Compound, Space group, Case, Functional, Result
Pt2Fe2O7, No. 15, -, r²SCAN+U, formation energy -1.1 eV/atom
BiMgSrH, No. 129, -, hybrid DFT (HSE06), calculated band gap 0.9 eV
Pb4Hf3TiO12, Pm, -, DFT (r2SCAN), formation energy -2.7 eV/atom
MnFe2Co, F-43m, -, DFT (r2SCAN), volume 12 Å³/atom
SnTiO4, No. 30, -, TASK, calculated excess of the least direct gap over the band gap in TASK 0.00 eV
NOB2F7, No. 4, (001) facet, r²SCAN+rVV10, surface energy 0.2 J/m2
Li2Ta2TeO9, R3c, -, DFT (r2SCAN), volume 10 Å³/atom
Ta5CN4, No. 187, -, G0W0 from r²SCAN, lifetime of electrons at 2 eV by G0W0 16.7 fs; inelastic mean free path of electrons at 2 eV by G0W0 8.5 nm; inelastic mean free path of electrons at 5 eV by G0W0 1.6 nm; lifetime of holes at 2 eV by G0W0 4.5 fs; inelastic mean free path of holes at 2 eV by G0W0 1.2 nm
Bi3SbS6, No. 4, -, "Meep, on r²SCAN+rVV10 with the gap of HSE06", wire-grid extinction ratio at 248 nm 34.9 dB; wire-grid transmittance at 248 nm 46 %
Ga2Sr2O5, No. 61, (001) facet, DFT (r2SCAN), surface energy 1.1 J/m2
Ni6La6P16S, No. 8, -, DFT (r2SCAN), net magnetic moment 0.0 μB/atom
Sc2ReAl, Fm-3m, -, DFT (r2SCAN), net magnetic moment 0.0 μB/atom